Simulation summary

Crystal & Space group & Functional & Remark & Calculated bandgap [eV] & measured \\
\hline
La5Ge3N & P4/ncc & DFT-PBEsol & - & 0.00 & - \\
orthorhombic HgAs$_2$ & Pna2$_1$ & HSEsol & - & 0.92 & - \\
orthorhombic MgGa$_2$SiAs$_4$ & I2$_1$2$_1$2$_1$ & r²SCAN+rVV10 & - & 1.26 & - \\
trigonal Al$_2$Ti$_5$Si$_2$N$_{10}$ & P-3m1 & DFT-r2SCAN & - & 0.00 & - \\
monoclinic ZnGa$_2$SnP$_4$ & Pc & HSE06+D3 & - & 1.79 & - \\
trigonal Li$_2$LuYFe$_2$H$_{12}$ & P3m1 & DFT-HSE06 & - & 3.50 & - \\
stannite-type Cu$_2$ZnSiTe$_4$ & - & DFT-HSE06 & - & 1.02 & band gap = 1.47 eV (stannite, 300 K, direct) \\
cubic TmRhTe & F-43m & DFT-HSE06 & 4f levels left out & 0.57 & - \\
orthorhombic HgZn$_2$Te$_3$ & Imm2 & DFT-HSE06 & - & 1.28 & - \\
Sm2O2(O2) & C2/m & DFT-HSE06 & 4f levels left out & 5.40 & - \\
hexagonal thallium(III) sulfide & P6$_3$mc & DFT-HSE06 & - & 0.44 & - \\
cubic Sc$_3$InO$_6$ & Ia-3 & DFT-r2SCAN & - & 3.63 & - \\